DFT results

- LiTeF6 (Fm-3m): r2SCAN (remark: doubtful) average distance from the Li site to its 6 nearest neighbors 2.015 Å